| formula | system | functional | remark | result |
|---|---|---|---|---|
| a-In–Ga–Zn–O with cation ratio In:Ga:Zn = 5:1:6 | In atom (with a share of the trapped electrons; neighbours O at 2.20, 2.21, 2.22, 2.30 and 2.45 Å; nearest metal Ga at 2.71 Å; 1.98 Å from the defect) at an O vacancy (charge 0; the missing O was bonded to 1 In, 1 Ga and 2 Zn; nearest metals Ga at 1.5 Å, In at 2.0 Å, Zn at 2.1 Å, Zn at 2.8 Å and Zn at 2.9 Å) | r²SCAN | such values missed their lab check, which had only other elements; a learned potential made the glass | ¹¹⁵In C_Q -254 MHz; quadrupolar asymmetry parameter ηQ 0.44 |
| a-In–Ga–Zn–O with cation ratio In:Ga:Zn = 10:1:1 | In atom (bonded to 6 O at 2.11 to 2.26 Å), quenched structure 2, no defects | LAK on r²SCAN geometries | such values missed their lab check, which had only other elements; a learned potential made the glass | ¹¹⁵In C_Q -119 MHz |
| InGaZnO4 (amorphous, quench rate = 270 K/ps) | In atom (bonded to 6 O at 2.07 to 2.32 Å), quenched structure 2, no defects | r²SCAN with semicore states | such values missed their lab check, which had only other elements; a learned potential made the glass; the sign means little, as η is near 1 | ¹¹⁵In C_Q 303 MHz |
| a-In-Ga-O (cation ratio In:Ga = 1:1) | In atom (bonded to 6 O; 2.85 Å from the defect) at interstitial H (charge -1; as a hydroxyl; nearest metals Ga at 2.3 Å, In at 2.5 Å, In at 2.7 Å, In at 2.7 Å and In at 2.9 Å) | HSE06 on r²SCAN geometries | such values missed their lab check, which had only other elements; a learned potential made the glass; metals trap two of the electrons, and in HSE06 such forms are almost never as stable as charge +1; the sign means little, as η is near 1 | ¹¹⁵In C_Q -180 MHz |
| a-In–Ga–Zn–O with cation ratio In:Ga:Zn = 2:1:1 | In atom (bonded to 6 O; 2.69 Å from the defect) at interstitial H (charge -1; as a hydroxyl; nearest metals Zn at 2.3 Å, In at 2.6 Å, In at 2.7 Å, In at 3.0 Å and In at 3.0 Å) | LAK on r²SCAN geometries | such values missed their lab check, which had only other elements; a learned potential made the glass; it may ionize in a larger cell; metals trap two of the electrons, and in HSE06 such forms are almost never as stable as charge +1; the sign means little, as η is near 1 | ¹¹⁵In C_Q -122 MHz |
| amorphous In2O3 | In atom (bonded to 5 O; 3.50 Å from the defect) at interstitial H (charge -1; as H on metal; nearest metals In at 1.8 Å, In at 2.0 Å, In at 2.8 Å, In at 3.2 Å and In at 3.3 Å) | LAK on r²SCAN geometries | such values missed their lab check, which had only other elements; a learned potential made the glass; usually not the lowest form at this charge | ¹¹⁵In C_Q 261 MHz |
| a-In–Ga–Zn–O with cation ratio In:Ga:Zn = 2:1:2 | In atom (bonded to 5 O; 3.83 Å from the defect) at interstitial H (charge +1; as a hydroxyl; nearest metals In at 2.5 Å, In at 2.7 Å, In at 2.8 Å, Zn at 2.8 Å and In at 2.9 Å) | r²SCAN | such values missed their lab check, which had only other elements; a learned potential made the glass; includes a lasting rearrangement of the glass | ¹¹⁵In C_Q -77 MHz; quadrupolar asymmetry parameter ηQ 0.77 |
| a-In-Zn-O (cation ratio In:Zn = 1:1) | In atom (neighbours O at 2.15, 2.17, 2.19 and 2.24 Å; H at 1.80 Å; nearest metal Zn at 2.96 Å; 1.8 Å from the defect) at interstitial H (charge -1; as H on metal; nearest metals In at 1.8 Å, Zn at 2.3 Å, Zn at 2.7 Å, Zn at 2.9 Å and Zn at 3.0 Å) | r²SCAN | such values missed their lab check, which had only other elements; a learned potential made the glass; usually not the lowest form at this charge; includes a lasting rearrangement of the glass | ¹¹⁵In C_Q 226 MHz; quadrupolar asymmetry parameter ηQ 0.62 |